Compound	Symmetry	System	Method	Remark	Result
ScTaRu2Si2	Pmn21	-	DFT-PBE	-	density of states within about 0.4 eV of the Fermi energy 0.536 states/eV per atom
LuAP (LuAlO3)	R32	P dopant on an O site (next to 2 Al and 2 Lu), 4.17% P doping	LAK	-	total spin magnetic moment of the cell 1 Bohr magnetons; highest spin magnetic moment among all atomic sites 0.285 Bohr magnetons
Al3SbP2	Cc	-	DFT-PBE	-	largest normal-mode wavenumber at the simulation cell's Brillouin-zone center 418.0 cm-1; ΔH_mix relative to AlP (F-43m) and AlSb (F-43m) 41.54 meV per atom
cubic perovskite ScRh3B	-	-	DFT-PBEsol	-	density of states within about 0.4 eV of the Fermi energy 0.511 states/eV per atom
Ga3B3As5N	P31m	-	DFT-PBEsol	-	formation energy from the elements -0.1 eV per atom
Au5Sb	R32	Cd substituting for Sb, 1 in 4	rev-vdW-DF2	-	density of states within about 0.4 eV of the Fermi energy 0.296 states/eV per atom
barium pernitride (BaN2)	C2/c	(010) facet, t_film = 6.5 Å	DFT-r2SCAN	-	average nearest-neighbor distance 1.698 Å; film thickness measured between the outermost atomic centers 5.183 Å; shortest interatomic distance 1.195 Å
Ag2In2Se3S	C2	-	DFT-PBE	-	formation energy from the elements -0.4 eV per atom
InCu3O2	R-3m	(0001) surface, 9.8 Å film	PBE+U	doubtful: it includes the strain energy of another functional's geometry	γ_surf 0.2 J/m²
Ti2CN	Cmmm	Sn substituting for Ti (site 1 of 4), 12.5% Sn	DFT (LDA)	-	density of states within about 0.4 eV of the Fermi energy 0.320 states/eV per atom
ZnSnAs2	P-4m2	In substituting for Zn, 1 in 8	DFT-PBE	-	ΔE_sub 0.4 eV
HfTaS2Se2	Pm	neutral S monovacancy (next to 2 Hf and 1 Ta), supercell size: 24 atoms	PBE+D3(BJ)	-	density of states within about 0.4 eV of the Fermi energy 0.409 states/eV per atom
(10-11)-oriented ordered Hf0.2Zr0.8Se2 surface	R-3m	t_film = 8.5 Å	DFT-PBE	doubtful: the gap is so narrow that the bands may be crossed or inverted	computed band gap 0.1 eV
(11-20)-oriented Pb3C2Ge surface	P3m1	t_film = 5.9 Å	DFT-PBEsol	-	ionisation energy 4.1 eV
GaAlNP	P3m1	-	PET-OMAD-S+D3(BJ) (machine-learned potential)	without LO-TO splitting	top zone-centre optical mode 545 cm-1
(110)-oriented zinc-blende cadmium telluride surface	F-43m	t_film = 11.7 Å	RPBE+D3	doubtful: it includes the strain energy of another functional's geometry	γ_surf 0.4 J/m²
(11-20)-oriented ordered MgS0.5Se0.5 surface	R-3m	t_film = 5.6 Å	DFT-PBEsol	-	ionisation energy 4.6 eV
(100)-oriented PdNiGe2 surface	Pmn21	t_film = 5.2 Å	DFT-PBEsol	-	work function φ 4.5 eV
β-silicon nitride	P63/m	O dopant on a N site (site 1 of 2), substitution level 1/16	PBE+D3(BJ)	-	ΔE_sub 1.2 eV
NaLiGaH2	I4mm	-	DFT-PBE	-	lattice parameter a 3.012 Å; unit cell dimension c 14.38 Å
H4MgCdO4	C2/m	sheet, 2 layers	PBE+D3(BJ)	-	energy of cleavage 0.6 J/m²
(111)-oriented fluorite-type nickel disilicide surface	-	t_film = 18.7 Å	DFT (LDA)	doubtful: it includes the strain energy of another functional's geometry	γ_surf 1.4 J/m²
HfTiH4	R-3m	-	PET-MAD-S 1.6 (machine-learned potential)	-	Voigt–Reuss–Hill shear modulus 27.23 GPa; VRH Young's modulus 76.25 GPa; elastic stiffness coefficient c11 180.0 GPa; elastic stiffness coefficient c12 110.6 GPa; elastic stiffness coefficient c13 93.28 GPa; elastic stiffness coefficient c33 192.7 GPa
(010)-oriented CdHgZnS3 surface	Imm2	t_film = 7.9 Å	DFT (LDA)	-	γ_surf 0.5 J/m²
Ba2LaNbO6	C2/m	-	DFT-PBE	-	computed band gap 3.1 eV
In3Al3As5Sb	Cm	neutral As vacancy (next to 2 Al and 2 In), 36-atom cell	HSEsol	doubtful	total spin magnetic moment of the cell 1 Bohr magnetons
Sr2TiSnO6	Fm-3m	-	MACE-MPA-0 (machine-learned potential)	-	formation energy from the elements -2.8 eV per atom
(010)-oriented RuCoNi surface	P21/m	t_film = 5.1 Å	MACE-MPA-0 (machine-learned potential)	-	γ_surf 2.5 J/m²
(11-20)-oriented TlPb surface	R-3m	t_film = 6.9 Å	DFT (LDA)	-	γ_surf 0.5 J/m²
(001)-oriented CrCo2 surface	I4/mmm	t_film = 10.3 Å	DFT-PBEsol	doubtful	work function φ 4.6 eV
Ta4Mo2SiCN4	Imm2	-	DFT-PBEsol	doubtful: it includes the strain energy of another functional's geometry	ΔH_mix relative to Ta2MoCN2 (Amm2) and Ta2MoSiN2 (Amm2) 165.8 meV per atom
InGa2As3	P1	neutral Ga monovacancy (site 2 of 4), 24-atom cell, chemical potentials of the pure elements	DFT (LDA)	doubtful	formation energy 3.0 eV